Calculated properties

MACE-MPA-0 (machine-learned potential) run on monoclinic Ti3HfGe2Si6 (space group #3), +0.75% (001) biaxial strain finished: total energy per atom referenced to zero strain = 1.558 meV atom⁻¹, mean in-plane stress (negative in compression) = 2.170 GPa
MACE-MPA-0+D3(BJ) (machine-learned potential) run on trigonal AlSc2Ga3PN5 (space group #143), +4.5% equibiaxial strain in (11-20), other strain components zero finished: total energy per atom referenced to zero strain = 39.35 meV atom⁻¹, mean in-plane stress (negative in compression) = 9.790 GPa
rev-vdW-DF2 run on trigonal ZnPbSSe (space group #156), [0001] axis strained uniaxially by +3% finished: total energy per atom referenced to zero strain = 0.553 meV atom⁻¹, σ_uniaxial (tensile > 0) = 0.371 GPa
MACE-MPA-0 (machine-learned potential) run on double perovskite WNiBa2O6, shear strain of +6.75% between the [110] and [001] directions finished: total energy per atom referenced to zero strain = 16.24 meV atom⁻¹, stress in shear = 5.618 GPa